{"formula": "clean (0001) facet of Ru", "case": "reaction Ru(dmbd)(CO)3 → Ru(dmbd)(CO)2* + CO* (Ru(dmbd)(CO)3 = tricarbonyl(2,3-dimethylbutadiene)ruthenium) at a full inhibitor layer of (dimethylamino)trimethylsilane (bound by SiMe3(NMe2) → SiC5H14N* + ½ H2; 1.9 per nm²), less one molecule per cell,, 1.57 nm² cell, gas at 10 Pa", "xc": "transition-state theory on r2SCAN+rVV10", "remark": "not checked against measurements; from a constrained structure, not a true saddle; the product can fall back, so it assumes a further step that takes 1 s; with estimated vibrations", "base-10 logarithm of the per-site net rate in s⁻¹ at 150 °C, assuming no competing reactions": 3.8, "base-10 logarithm of the per-site net rate in s⁻¹ at 250 °C, assuming no competing reactions": 3.2, "base-10 logarithm of the per-site net rate in s⁻¹ at 350 °C, assuming no competing reactions": 2.7}
{"formula": "LaNi2B2C", "sg": "I4/mmm", "xc": "r2SCAN", "cell length a [Å]": 3.777, "c-axis length [Å]": 9.790, "experimental value": "a = 3.801 Å (298 K)"}
{"formula": "bare germanium (001) wafer surface, 2×1 reconstructed", "case": "reaction SiH4(g) → SiH3* + H* (dissociative adsorption; SiH3 goes to the P atom and H to the Ge atom) at the two atoms of one dimer (bare Ge and bare P), 2.56 nm² cell", "xc": "RPBE//r2SCAN+rVV10", "remark": "not checked against measurements", "adsorption energy before reaction (negative if bound) [eV]": 0.12, "reaction energy relative to the separated reactants [eV]": -0.75}
{"formula": "F on O's site in amorphous In-Ga-Zn oxide (In:Ga:Zn = 5:1:3)", "case": "at an O site originally bonded to Zn at 1.91 Å, Zn at 1.98 Å, In at 2.29 Å, In at 2.50 Å, Fermi level at the conduction band minimum, against ½F2 and ½O2", "xc": "HISS", "remark": "a learned potential made the glass; not checked against measurements; one site in one model; includes a lasting rearrangement of the glass", "E_f (q = +1) [eV]": -1.72}
{"formula": "OH-terminated amorphous Ta2O5 (4.7 OH nm⁻²)", "case": "reaction HfCl4 → HfCl3* + Cl*, 1.27 nm² cell, gas at 10 Pa", "xc": "transition-state theory on HSE06-D3(BJ)//r2SCAN+rVV10", "remark": "r2SCAN+rVV10 missed its lab check on sticking probabilities; an unconfirmed saddle; one patch of a glass that a learned potential made; the slab has a lower form; with estimated vibrations", "log10(k/s⁻¹) from the adsorbed state at 250 °C": 7.9}
{"formula": "an isolated pair of neutral Cu and I atoms", "case": "lowest electronic state found, relative to the separate atoms", "xc": "scalar-relativistic ωB97M-V", "remark": "not checked against measurements", "interatomic potential at 0.3 Å [eV]": 9356.9, "interatomic potential at 0.35 Å [eV]": 6286.8, "interatomic potential at 0.4 Å [eV]": 4421.5, "interatomic potential at 0.45 Å [eV]": 3140.1, "interatomic potential at 0.5 Å [eV]": 2236.8, "interatomic potential at 0.6 Å [eV]": 1218.5}
{"formula": "layer of atomic O on the Al/Sc-terminated Al3Sc(111) surface", "case": "4.6 O atoms/nm²", "xc": "rev-vdW-DF2", "remark": "this method missed its lab check on pure metals", "mean adsorption energy per O atom (O taken from gaseous H2O minus H2, negative if exothermic) [eV]": -2.33}
{"formula": "aqueous cleavage of the Si-B bond of SiH2(OH)-BH3⁻ (a cluster model of boron-doped silicon) by OH⁻", "case": "3 further explicit waters, etchant at 1 mol/L, direct path with no adduct", "xc": "LC-ωPBE-D3(BJ)/SMD//B3LYP-D4", "remark": "this method missed its lab check; continuum solvation is poor at so high a charge", "Δ‡G at 25 °C (greatest increase from the reactants or any preceding local minimum) [kJ/mol]": 160.0, "common logarithm of the transition-state theory (TST) rate per bond per second in 1 molar etchant at 25 °C": -15.2}
{"formula": "wurtzite ZnO", "sg": "P63mc", "case": "Au on Zn's site, charge 0, spin 1/2, about Cs symmetry, nucleus: O with 4 Zn at 1.98 Å, 3.23 Å from the atom with the most spin", "xc": "PBEsol on HSE06 geometries", "¹⁷O quadrupole coupling constant [MHz]": -0.49, "integrated spin magnetization in the atom's Voronoi volume [electrons]": 0.009}
{"formula": "Ta(CH3NCH2) on the Al-terminated (110) surface of Al3Ta", "xc": "rev-vdW-DF2", "net Bader charge of the adsorbate [e]": -1.16, "adsorbate-induced work function change, one adsorbate per 1.4 nm² [eV]": -0.31, "ω_max of the adsorbate (harmonic) [1/cm]": 2990}
{"formula": "clean NiAl(110)", "case": "surface Al atom (bonded to 6 Ni and 4 Al, and to N of the adsorbate; 0.1 Å above the adsorbate-free surface's top heavy atom) beside intact adsorbed NO, coverage 1.08 per nm²", "xc": "PBEsol ΔSCF on r2SCAN+rVV10 geometries", "remark": "its lab check passed, but had no case like this", "binding energy offset of the aluminum 2p3/2 photoemission peak from the substrate's own peak [eV]": 0.50}
{"formula": "clean Cu(111) single-crystal surface", "case": "ordered monolayer of the carboxylic acid C7H6O2 (R-COOH → RCOO* + ½ H2, R = phenyl)", "xc": "r2SCAN+rVV10 on rev-vdW-DF2 geometries", "remark": "this kind of calculation missed its lab check", "SAM packing density with the lowest energy per adsorbate (3.64 vs 4.55 vs 5.21) [molecules/nm²]": 4.55}
{"formula": "reaction MoHCp2* → MoH(Cp)* + (Cp)* on Mo(111)", "xc": "harmonic transition-state theory on optB88-vdW//rev-vdW-DF2", "remark": "the same calculation in rev-vdW-DF2 missed its lab check on barriers; the barrier may be too low, as DFT didn't follow the whole path; the barrier may be far too high, as the path may not begin at the reactant's lowest pose", "log10(k_f/s⁻¹) at 200 °C": 4.8, "log10(k_f/s⁻¹) at 300 °C": 6.1, "log10(k_f/s⁻¹) at 400 °C": 7.0, "base-10 logarithm of the per-site reverse rate constant in s⁻¹ at 300 °C and unit coverages": 0.1}
{"formula": "second intermediate in the aqueous cleavage of the Si-N bond of SiF3-NHSiH3 (a cluster model of silicon nitride) by HF with acetic acid", "case": "3 further explicit waters, etchant at 1 mol/L, its parts already together, associative path; at this point: adduct", "xc": "ωB97M-V/SMD//B3LYP-D4", "WBI of the Si–N bond to the leaving group": 0.47, "IAO net charge q(Si) of the central atom [e]": 2.06, "leaving-nitrogen IAO charge [e]": -0.96}
{"formula": "HCl precursor or reactant on an unpassivated α-MoO3(010) surface", "case": "coverage 0.77 per nm², intact", "xc": "ωB97M-V//r2SCAN+rVV10", "remark": "not checked against measurements", "adsorption energy (negative if bound) [eV]": -0.17}
{"formula": "a Ge dangling bond (backed by two Ge and one Si) with added H near the interface of SiO2 on relaxed Si0.25Ge0.75(001)", "case": "0.5 Å into the Si0.25Ge0.75 from interface 2", "xc": "r2SCAN", "remark": "one site in one model; a lower structure may be missing; the same calculation in HSE06 missed its lab check", "energy of reaction for passivation, with the atomic chemical potential fixed by H2 molecules and E_F at the centre of the Si0.25Ge0.75 band gap (negative if energy is released) [eV]": -0.53}
{"formula": "gas-phase reaction BMe2 → BMe + Me", "xc": "ωB97M-V//PBE0-D3(BJ)", "remark": "not checked against measurements", "bond dissociation energy at 298 K (as an enthalpy) [kJ/mol]": 307.4, "Gibbs free energy of reaction at 298 K and 1 bar [kJ/mol]": 270, "Gibbs free energy of reaction at 500 K and 1 bar [kJ/mol]": 243, "Gibbs free energy of reaction at 700 K and 1 bar [kJ/mol]": 216}
{"formula": "phosphorus-doped oxide (PSG) with 1 P per 8 Si (Si32P4O74 cell)", "case": "reaction Si-O + HF → Si-F + H-O of one molecule with one Si-O bond, at one 1.6 Å bond picked as typical, with the attacked Si bonded to 4 O, and the leaving O to 2 Si at an angle of 156° to the bond", "xc": "transition-state theory on r2SCAN+rVV10", "remark": "not checked against measurements; the glass is a bond-switching model; no tunnelling or back reaction", "decadic logarithm of the kinetic prefactor in s⁻¹ with the zero-point vibrational term at 25 °C": 12.3, "base-10 logarithm of the unimolecular rate constant in s⁻¹ for reaction of the pre-reactive complex at 400 °C": -1.0, "log10 of the reaction rate per bond in s⁻¹ at 400 °C, in equilibrium with the gas at 1 bar": -3.8, "decadic logarithm of the kinetic prefactor in s⁻¹ with the zero-point vibrational term at 400 °C": 11.8, "base-10 logarithm of the unimolecular rate constant in s⁻¹ for reaction of the pre-reactive complex at 900 °C": 4.3, "log10 of the reaction rate per bond in s⁻¹ at 900 °C, in equilibrium with the gas at 1 bar": 0.1}
{"formula": "m-HfO2", "case": "Au-on-Hf substitution, net spin 1 μB at charge -2 and 0 μB at charge -3", "xc": "HISS", "remark": "it has rearranged away from the named sites; the carrier changes its orbital on the way; one vibration describes it poorly; the host also self-traps holes; from an extrapolated curve; such barriers missed their lab check, and real ones can be far lower", "classical activation energy for hole capture at charge -3, from the CC diagram [eV]": 0.35}
{"formula": "wz-AlN with a cation-site Ga concentration of 16.7%", "case": "stress-free, one quasi-random Al40Ga8N48 cell", "xc": "PBEsol", "remark": "the same calculation in r2SCAN+rVV10 missed its lab check", "thickness coupling coefficient kt² [%]": 5.7}
{"formula": "YRuSi", "sg": "Pnma", "case": "r2SCAN structure, axes b < a < c", "xc": "HSE06 + Boltzmann transport with a constant mean free path", "remark": "the same calculation in r2SCAN missed its lab check; so anisotropic that a polycrystal's value can lie far from the mean", "Hall carrier density at 295 K from the absolute value of the average Hall coefficient [×10²² cm⁻³]": 0.759, "Hall mobility at 295 K normalized to a 1 nm mean free path [cm² V⁻¹ s⁻¹]": 4.44}
{"formula": "(3-aminopropyl)triethoxysilane adsorbed on bare TiN(100)", "case": "coverage 0.56 per nm², intact", "xc": "vdW-DF2", "remark": "the same calculation in r2SCAN+rVV10 missed its lab check", "adsorption energy (negative if bound) [eV]": -1.80}
{"formula": "amorphous-phase InGaZnO4", "case": "Zn atom (bonded to 4 O; 1.82 Å from the defect) at an O vacancy (charge 0; the missing O was bonded to 1 In and 3 Zn; nearest metals Zn at 1.6 Å, In at 1.7 Å, Zn at 1.8 Å, Zn at 2.8 Å and Zn at 3.3 Å)", "xc": "HSE06 on r2SCAN geometries", "remark": "such values missed their lab check; a learned potential made the glass; includes a lasting rearrangement of the glass", "⁶⁷Zn quadrupole coupling constant (C_Q) [MHz]": -18.9}
{"formula": "cluster of 6 Mo atoms on the clean Ta termination of θ-TaN(0001)", "case": "unreacted with the surface", "xc": "RPBE", "remark": "the same calculation in r2SCAN+rVV10 missed its lab check; a larger cell may hold a lower, longer shape", "energy of the heaped or upright form less the flat-lying form [eV]": 0.78}
{"formula": "clean (0001) face of Al2O3 in the alpha phase", "case": "O atom (in C5H7O2; bonded to C, and to Al of the surface; accepting an H bond from O; one of 2 alike) of reacted acetylacetone (enol) (split into C5H7O2 (on Al) and H (on O)), coverage 0.73 per nm²", "xc": "HSE06 ΔSCF on r2SCAN+rVV10 geometries", "remark": "other products may be lower", "O 1s XPS binding energy referred to the vacuum level of the surface before adsorption and calibrated to a single measured peak [eV]": 537.37, "binding energy offset of the oxygen 1s photoemission peak from the substrate's own peak [eV]": 2.14}
{"formula": "the gas-phase dissociative ionization e⁻ + Mo(C6H6)2 → Mo(C6H6) + C6H6⁺ + 2 e⁻", "xc": "PBE0-D3(BJ)//ωB97X-D3(BJ)", "remark": "not checked against measurements", "thermochemical onset at 0 K [eV]": 12.53}
{"formula": "TiCl4 adsorbed on hydroxylated hexagonal La2O3(0001), with 10.0 OH per nm²", "case": "coverage 0.83 per nm², intact", "xc": "RPBE-D3//r2SCAN+rVV10", "remark": "not checked against measurements; one of several forms of this termination; the surface is metastable, as it has a lower form; a bond of the surface opens", "adsorption energy (negative if bound) [eV]": -3.22}
{"formula": "H⁻ formation from CH2=NH by gas-phase DEA with H2CN as the neutral co-product", "case": "parent molecule: methanimine", "xc": "r2SCAN-D4//ωB97X-D3(BJ)", "remark": "not checked against measurements", "thermochemical onset at 0 K [eV]": 2.82}
{"formula": "tetragonal (P42/nmc) ZrO2 doped with 6.25 at.% Ti (cation basis)", "case": "clamped to the polar phase's (111) plane at 0% biaxial strain, in its own lowest orientation, one quasi-random Zr30Ti2O64 cell", "xc": "r2SCAN+rVV10", "remark": "not checked against measurements", "shortest edge length of the pseudo-cubic unit cell [Å]": 5.076, "intermediate pseudocubic lattice parameter [Å]": 5.089, "longest pseudocubic axis [Å]": 5.212}
{"formula": "(Al, Nb) co-doped monoclinic Hf0.5Zr0.5O2 (P21/c) with 12.5% Al and 12.5% Nb on the cation sites", "case": "stress-free, one quasi-random Hf12Zr12Al4Nb4O64 cell", "xc": "r2SCAN+rVV10", "tr(ε^S)/3 (static, relative)": 20.1, "lowest principal static dielectric constant at constant strain": 16.7, "intermediate principal static dielectric constant (strain-clamped)": 21.0, "highest principal component of the static clamped-strain permittivity": 22.7}
{"formula": "Sn-doped polar orthorhombic (Pca2_1) HfO2 with Sn on 6.25% of the cation sites and uncompensated vacancies on 3.12% of the O sites", "case": "stress-free, one quasi-random Hf30Sn2O62 cell, uniform polarization reversal with oxygen crossing the cation planes, through Pbcm", "xc": "LDA", "remark": "not checked against measurements", "switching barrier E_b [meV per formula unit]": 137.6, "energy difference between the reversed and initial states at fixed dopant positions [meV per formula unit]": -0.1, "switched charge density along c divided by two (P_s) [μC/cm²]": 65.9}
{"formula": "CF3⁻ + AlH2 fragmentation channel in DEA to gaseous AlH2(CF3)", "xc": "B2GP-PLYP-D3(BJ)//ωB97X-D3(BJ)", "remark": "not checked against measurements", "thermochemical onset at 0 K [eV]": 1.68}